r²SCAN+D4 gives a sheet of Sb2SeTe2 (space group R3m) (1 layer) a cleavage energy of 0.29 J/m².
DFT (LDA) gives a (0001)-oriented 4H hexagonal metallic silver surface (7.0 Å thin film) (remark: doubtful) a workfunction of 4.88 eV. Measurements on Ag (phase not stated) find a work function of 4.26 eV (polycrystal, not well substantiated, photoelectric).
PET-OMat-S (machine-learned potential) gives Ta3MoW2N6 (space group P3) a formation enthalpy of -0.78 eV per atom.
DFT (PBEsol) predicts that a neutral Sn-on-As antisite defect in ZnSnPAs (space group P3m1) (supercell of 36 atoms) has an average outward movement of the atoms coordinating the defect site of 0.071 Å and a maximum change in position of a host atom of 0.202 Å.
DFT (r2SCAN) predicts that a neutral Ni vacancy in Hf2PtNiGe2 (space group P-4m2) (24-atom cell) has a computed gap between the highest occupied and lowest unoccupied levels of 0.016 eV.
DFT (PBEsol) gives neutral interstitial N in ZrCo2 (space group Fd-3m) (24-atom cell, Co-rich growth conditions) a ΔEf of -0.34 eV.
DFT (PBEsol) predicts that palladium (space group Fd-3m) has a density of states N(E) averaged over approximately EF ± 0.2 eV of 1.634 states/eV per atom.
DFT (PBEsol) predicts that an Al-on-Si substitution (site 2 of 3) in ordered Ge1.5Si1.5N4 (space group Pm) (on 1 of 6 sublattice sites) (remark: doubtful: the moment doesn't fit the electron count, so bands are partly filled on this k-mesh) has a computed largest spacing between adjacent energy levels near the Fermi level of 3.062 eV and a computed gap between the highest occupied and lowest unoccupied levels of 0.000 eV.
DFT (PBEsol) gives a (0001)-oriented InCu3O2 surface (space group R-3m) (13.1 Å thin film) an average nearest-neighbor distance of 1.930 Å, a slab thickness between the outermost nuclei of 10.67 Å and a min. internuclear distance of 1.820 Å.
optB88-vdW gives Ti3GeO8 (space group P3m1) (remark: doubtful: it includes the strain energy of another functional's geometry) a mixing energy relative to TiO2 and GeO2 in the P63/mmc structure of -28.40 meV per atom.
DFT (LDA) predicts that ZrTiN2 (space group R-3m) has a density of states N(E) averaged over approximately EF ± 0.4 eV of 0.364 states/eV per atom.
DFT (PBE) gives a neutral S self-interstitial in Sn6S3SeTe2 (space group P-1) (24-atom cell, μi = μi(pure element)) (remark: doubtful: it includes the strain energy of another functional's geometry) a ΔEf of 2.36 eV.